crystal	space group	system	functional	remark	result	experimental value
TaSi2C3	Imm2	-	GGA-PBE	-	near-Fermi-level density of states (DOS, window half-width ≈ 0.2 eV) 0.368 states/eV per atom	-
Fe5Co2PtNi2	P4/mmm	-	GGA-PBEsol	-	formation energy from the elements 0.0 eV per atom	-
BiAlS3	R3c	at 0.5 GPa	DFT-LDA	-	theoretical minimum direct band gap 1.722 eV	-
Cd5S3Se2	R3m	-1.5% biaxial strain parallel to (11-20)	PET-MAD-S 1.6 (machine-learned potential)	-	strain energy E_s 2.708 meV per atom; direction-averaged in-plane stress σ_ip (positive for tension) -1.055 GPa	-
TaNbAsP	Imm2	-0.8% biaxial strain in the (100) plane	GGA-PBEsol	-	atomic volume 16 Å³ per atom	-
Sn2Ag3Co3	Pmm2	-	r²SCAN	-	theoretical energy band gap 0.0 eV	-
Sc5GaN6	P-6m2	-	DFT-LDA	doubtful: it includes the strain energy of another functional's geometry	formation energy from the elements -1.9 eV per atom	-
Nb5N6	P63/mcm	-1% biaxial strain in the (11-20) plane	GGA-PBEsol	-	strain energy E_s 4.229 meV per atom; direction-averaged in-plane stress σ_ip (positive for tension) -6.064 GPa	-
MnSe	R-3m	-1.5% biaxial strain parallel to (0001)	GGA-PBEsol	-	total magnetic moment per atom 0.0 Bohr magnetons per atom	-
In3AsSb2	P3m1	+1.5% biaxial strain parallel to (0001)	SevenNet-0 (machine-learned potential)	-	atomic volume 35 Å³ per atom	-
SnSSe	-	two-dimensional structure	HSE	-	theoretical energy band gap 0.8 eV	-
WMoReS9	P3m1	-	DFT-LDA	-	formation energy from the elements -0.1 eV per atom	-
AlYO3	R32	-	GW (G0W0 from PBE)	-	theoretical energy band gap 6.1 eV	-
cubic perovskite CsCdF3	Pm-3m	-2.4% biaxial strain in the (001) plane	DFT-LDA	-	atomic volume 16 Å³ per atom	-
Cs2GeCl6	Fm-3m	-2.25% biaxial strain in the (001) plane, other dimensions held	GGA-PBEsol	-	low-frequency dielectric constant 6	-
Sn3SiO8	R-3	-1.5% biaxial strain in the (10-10) plane	rigid-ion Morse (force field)	-	atomic volume 10 Å³ per atom	-
Ru2P3	P63/mmc	-	LAK	doubtful: it includes the strain energy of another functional's geometry	formation energy from the elements 0.0 eV per atom	-
Mo3WO12	Pm	+1.5% biaxial strain parallel to (001)	rVV10	-	a-axis lattice constant 3.965 angstrom; cell parameter along the b axis 3.787 angstrom; c-axis length 13.85 angstrom; theoretical density 5.301 g/cc; avg. NN distance r_NN 1.788 angstrom; smallest first-neighbour distance of tungsten 1.712 angstrom	-
TaTi	Cmmm	-	GGA-PBE	-	formation energy from the elements 0.1 eV per atom	-
AlYN2	P3m1	-	PET-OMAD-S (machine-learned potential)	-	compression modulus 134 GPa	-
ReMoW2S8	Pm	-	optB88-vdW	-	theoretical energy band gap 0.0 eV	-
Cr2TaNbN2	P4mm	-	DFT-LDA	doubtful: the average over energy may be far from the value at the Fermi level itself, and can even change the other way	near-Fermi-level density of states (DOS, window half-width ≈ 0.2 eV) 0.369 states/eV per atom	-
ZnMnTe2	R3m	-	DFT-LDA	not the ground state	total magnetic moment per atom 1.2 Bohr magnetons per atom	-
ZnMgO2	Pmmn	-	GLLB-SC	-	theoretical energy band gap 4.5 eV	Mg0.5Zn0.5O (alloy): band gap = 4.5 eV (film, metastable solid solution)